Simulation summary

At the PBE level, cubic SrF2 in Fm-3m (at 15 GPa) (remark: doubtful) shows a hole conductivity effective mass (directional harmonic mean) of 1.996 m_e.
According to revTPSS, AsFe2Nb2Sb in P-4m2 has a hole conductivity effective mass (directional harmonic mean) of 0.989 m_e and a mixing energy relative to NbFeSb and NbFeAs in the F-43m structure of 32.80 meV per atom.
At the revPBE level, cubic BAs in F-43m (-1.5% biaxial strain in the (001) plane) shows a hole conductivity effective mass (directional harmonic mean) of 0.230 m_e.
At the GLLB-SC level, O3-NaO2Rh (remark: doubtful) shows a hole conductivity effective mass (directional harmonic mean) of 6.497 m_e.
When TeZn (F-43m) is measured, the hole mass is 0.65 m_e (zincblende). According to WC, TeZn has a hole conductivity effective mass (directional harmonic mean) of 0.179 m_e.
Experimentally, SZn (F-43m) has a hole mass of 0.59 m_e (zincblende, 300 K). At the revPBE level, cubic SZn shows a hole conductivity effective mass (directional harmonic mean) of 0.378 m_e.
According to r2SCAN, Na3As-type Na3Sb (ε_biax = -2% in the (0001) plane) has a hole conductivity effective mass (directional harmonic mean) of 0.367 m_e, a strain energy of 4.683 meV per atom and an avg. in-plane stress (+ = tension) of -1.354 GPa.
At the PBEsol level, O4ScTa in I-4m2 shows a hole conductivity effective mass (directional harmonic mean) of 1.758 m_e, a Voigt–Reuss–Hill shear modulus of 55.65 GPa, a Young's modulus (Voigt–Reuss–Hill average) of 151.1 GPa, a C11 of 399.3 GPa and a C12 of 102.1 GPa.
At the PBEsol level, tetragonal BaO2 in I4/mmm (at 5 GPa) shows a hole conductivity effective mass (directional harmonic mean) of 2.588 m_e.
At the PBE level, AlInN2 in R3m shows a hole conductivity effective mass (directional harmonic mean) of 0.319 m_e.
According to PBEsol, AgAlTe2 in I-42d has a hole conductivity effective mass (directional harmonic mean) of 0.233 m_e, a Voigt–Reuss–Hill shear modulus of 17.59 GPa, a Young's modulus (Voigt–Reuss–Hill average) of 47.25 GPa, a C11 of 66.20 GPa, a C12 of 42.25 GPa and a C13 of 42.94 GPa.
According to LDA, antifluorite Li2Te in Fm-3m (+2.4% uniaxial strain along [111]) has a hole conductivity effective mass (directional harmonic mean) of 0.456 m_e.
According to r2SCAN, AlAs2B in P-4m2 (+2% biaxial strain parallel to (001), zero out-of-plane strain) has a hole conductivity effective mass (directional harmonic mean) of 0.223 m_e, a strain energy of 9.297 meV per atom and an avg. in-plane stress (+ = tension) of 4.048 GPa.
At the LDA level, Cs2AgSbCl6 double perovskite in Fm-3m (at 2 GPa) shows a hole conductivity effective mass (directional harmonic mean) of 0.353 m_e.
According to PBE+D3, Al2PSb in P-4m2 has a hole conductivity effective mass (directional harmonic mean) of 0.242 m_e.
According to PBE, rock-salt MgS in Fm-3m has a hole conductivity effective mass (directional harmonic mean) of 0.499 m_e.
According to r2SCAN, B2NP in P3m1 has a hole conductivity effective mass (directional harmonic mean) of 0.301 m_e.
According to LDA, GaAl2P3 in I-4m2 (+0.8% uniaxial strain along [001]) has a hole conductivity effective mass (directional harmonic mean) of 0.307 m_e, a strain energy of 0.358 meV per atom and a uniaxial tensile stress (negative in compression) of 0.723 GPa.
According to LDA, defect chalcopyrite Ga2HgS4 in I-4 has a hole conductivity effective mass (directional harmonic mean) of 0.349 m_e.
According to PBEsol, AlGaSb2 in P-4m2 has a hole conductivity effective mass (directional harmonic mean) of 0.092 m_e.
According to PBEsol, InAlP2 in P-4m2 (on the lattice of GaAlP2) has a hole conductivity effective mass (directional harmonic mean) of 0.282 m_e.
According to PBE, AlInO3 in R3m (ε_biax = -1.2% in the (0001) plane) (remark: doubtful) has a hole conductivity effective mass (directional harmonic mean) of 1.518 m_e.
At the r2SCAN+SOC level, Al2GaN3 in P3m1 (remark: doubtful) shows a hole conductivity effective mass (directional harmonic mean) of 0.587 m_e.
In the lab, unstrained O2Ti (anatase, I41/amd) shows a hole mass of 0.8 m_e. According to GFN1-xTB (tight binding), anatase (O2Ti) (ε_biax = +2% in the (001) plane) (remark: doubtful) has a hole conductivity effective mass (directional harmonic mean) of 1.436 m_e.
At the PBEsol level, NaN3 in R-3m shows a hole conductivity effective mass (directional harmonic mean) of 2.232 m_e, a C11 of 34.92 GPa, a C12 of 12.72 GPa, a C13 of 20.43 GPa and a C33 of 95.09 GPa.
At the LDA level, hexagonal La2O3 in P-3m1 (-1.2% uniaxial strain along [0001]) (remark: doubtful) shows a hole conductivity effective mass (directional harmonic mean) of 1.788 m_e.
At the LDA level, K2Te in Fm-3m (-1% biaxial strain in the (001) plane) (remark: doubtful) shows a hole conductivity effective mass (directional harmonic mean) of 5.797 m_e.
According to LDA, alpha-KHF2 in I4/mcm (remark: doubtful) has a hole conductivity effective mass (directional harmonic mean) of 4.382 m_e.
At the mBJ level, Cl3CsZn in Pm-3m shows a hole conductivity effective mass (directional harmonic mean) of 1.562 m_e.
At the GLLB-SC level, Li3Sb in Fm-3m ([001]–[110] shear strain: +5.4%) shows a hole conductivity effective mass (directional harmonic mean) of 0.325 m_e.
At the TASK level, STeZn2 in P-4m2 (ε_biax = +2.4% in the (001) plane) shows a hole conductivity effective mass (directional harmonic mean) of 0.339 m_e.
According to PBEsol, Al4AsSb3 in P-43m has a hole conductivity effective mass (directional harmonic mean) of 0.174 m_e, a Voigt–Reuss–Hill shear modulus of 30.83 GPa, a Young's modulus (Voigt–Reuss–Hill average) of 78.46 GPa, a maximum zone-centre phonon frequency ω_max of the modelled cell of 348.5 1/cm, a mixing energy relative to AlAs and AlSb in the F-43m structure of 22.98 meV per atom and a Poisson's ratio (Hill) of 0.273.